At the scalar-relativistic r2SCAN level, an isolated pair of neutral Ne and Cr atoms (lowest electronic state found, spin-unrestricted) shows a net number of unpaired electrons at 2.8 Å of 6. According to r2SCAN+rVV10, an F atom (in F5Mo; bonded to Mo) of reacted MoF6 (split into F5Mo (on Al and Ru) and F (on Al and Ru)) on bare RuAl(110) (coverage 1.00 per nm²) (remark: other products may be lower) has a bond distance R(F–Mo) of 1.84 Å and a height relative to the topmost heavy atom of the surface before adsorption of 3.0 Å. According to optB88-vdW//r2SCAN+rVV10, the reaction O-H* + HfCl4 → O-HfCl3* + HCl at a full inhibitor layer of butanethiol (bound by BuSH + OH* → C4H9S* + H2O; 3.3 per nm²), less one molecule per cell, on amorphous HfO₂ with 6.7 OH/nm² (1.19 nm² cell) (remark: not checked against measurements; one patch of a glass that a learned potential made; the separated products may be too high) has a reaction energy including product desorption, relative to the separated reactants of -0.71 eV. According to DLPNO-CCSD(T)/CBS//B3LYP-D4 plus ωB97M-V/SMD solvation, the solution reaction HF + Nb(O)(OH)₂(ONb(O)(OH)₂) → Nb(O)F(OH)₂ + Nb(O)(OH)₃ (solvent: water) (undissociated molecules at 1 mol/L in pure water, no explicit solvent) (remark: checked against only a few measurements; the continuum hydrates HF too weakly) has a change in Gibbs energy on reaction at 25 °C of -17.0 kJ/mol.